Computed values

Compound	Symmetry	Method	Hole mass (harmonic mean over directions) [m_e]
Ge4SSeTe2	R3m	HLE17	0.470